ZrAgZn2 (Fm-3m, cubic) / PBEsol / electronic DOS in a window of about ±0.2 eV centered on the Fermi energy 0.453 states/eV per atom / Fermi velocity averaged over the Fermi surface 5.058 10⁵ m/s / isotropic shear modulus μ (Hill approximation) 45.60 GPa / E_VRH 121.4 GPa / second-order elastic constant C11 158.6 GPa / second-order elastic constant C12 100.5 GPa
BaAuGa2, slab model of the (11-20) surface, around 9 Å in thickness, indices relative to the ordered structure's axes, outermost Ga exchanged for In / PBEsol / electronic DOS in a window of about ±0.2 eV centered on the Fermi energy 0.626 states/eV per atom
Ti5CN4 (I4/mmm, tetragonal), (110) surface, film thickness 4.2 Å / r2SCAN / electronic DOS in a window of about ±0.2 eV centered on the Fermi energy 0.473 states/eV per atom
TiIr3 (P63/mmc, hexagonal), (10-11) surface, film thickness 9.6 Å / HSE06 / electronic DOS in a window of about ±0.2 eV centered on the Fermi energy 0.461 states/eV per atom
HfZr2C3 (P-3m1, trigonal), (10-10) surface, film thickness 11.4 Å / r2SCAN+rVV10+SOC / electronic DOS in a window of about ±0.2 eV centered on the Fermi energy 0.402 states/eV per atom
MgZrPtAg (F-43m), (110) surface, 4.6 Å film / r2SCAN / electronic DOS in a window of about ±0.2 eV centered on the Fermi energy 0.813 states/eV per atom
SmTl (Pm-3m), (110) surface, 5.5 Å film / PBEsol+SOC / electronic DOS in a window of about ±0.2 eV centered on the Fermi energy 5.287 states/eV per atom / maximum site-projected spin moment 5.565 μB / magnitude of the largest atomic orbital magnetic moment 1.834 μB
MgPtPd4 (Cmmm), (010) surface, 11.6 Å film / HISS / electronic DOS in a window of about ±0.2 eV centered on the Fermi energy 0.642 states/eV per atom
Ti2NiAu (P4mm, tetragonal), (110) surface, film thickness 11.1 Å / BEEF-vdW / electronic DOS in a window of about ±0.2 eV centered on the Fermi energy 0.797 states/eV per atom
La3AuAg3 (Imm2, orthorhombic) / optPBE-vdW / electronic DOS in a window of about ±0.2 eV centered on the Fermi energy 0.965 states/eV per atom
Cu4Al3 (R3m, rhombohedral), (11-20) surface, film thickness 6.8 Å / PBEsol+D3(BJ) / electronic DOS in a window of about ±0.2 eV centered on the Fermi energy 0.318 states/eV per atom
La2Ru2Ga2C (C2/m, monoclinic), (010) surface, film thickness 10.6 Å / HSE06 / electronic DOS in a window of about ±0.2 eV centered on the Fermi energy 0.454 states/eV per atom